Calculated properties

- hydroxylated α-cristobalite SiO₂(101) with 4.9 single silanols per nm², reaction O-InCl2* + Sb(SiMe3)3 → O-InCl(Sb(SiMe3)2)* + SiMe3Cl (ligand swap with a co-reactant; following O-H* + InCl3 → O-InCl2* + HCl; the grafted In is bonded to one O and one OH of the surface), periodic surface cell, 1.63 nm²: RPBE//r2SCAN+rVV10 (remark: not checked against measurements) adsorption energy before reaction (negative if bound) -0.32 eV, E(separated products) − E(separated reactants) -0.80 eV, pre-desorption reaction energy, from separated reactants to adsorbed products -0.60 eV, energy required to desorb the gaseous product -0.20 eV